Simulation summary

Formula  System  Functional  Remark  QCC C_Q for Zn-67 [MHz]  Asymmetry parameter η of the electric field gradient tensor
amorphous 1:3:6 indium-gallium-zinc oxide  Zn atom (bonded to 4 O; 3.14 Å from the defect) at interstitial H (charge -1; as a hydroxyl; nearest metals Ga at 2.5 Å, Zn at 2.5 Å, In at 3.0 Å, In at 3.0 Å and Ga at 3.0 Å)  DFT (r2SCAN)  such values missed their lab check; a learned potential made the glass; it may ionize in a larger cell; metals trap two of the electrons, and in HSE06 such forms are almost never as stable as charge +1  12.8  0.80